Calculated properties

Formula	Space group	Case	Method	Remark	Result
Cu2ScN2I	I-4m2	(100) surface, 8.1 Å film	DFT (PBE)	-	work function φ 5.0 eV
fluorite-type nickel disilicide	-	(1 1 1) face, 6.2 Å thick film	DFT (PBE)	-	surface energy γ 1.1 J/m^2
V2Si3C5	P3m1	Ga substituting for Si (site 2 of 3), 1 in 12	r2SCAN meta-GGA	-	density of states within about 0.4 eV of the Fermi energy 0.333 states/eV per atom
InGaAlSb$_{3}$	P3m1	neutral missing Al atom (v$_{\mathrm{Al}}$), pure-element reservoirs, 24-atom supercell	DFT (PBEsol)	doubtful	formation energy 1.8 eV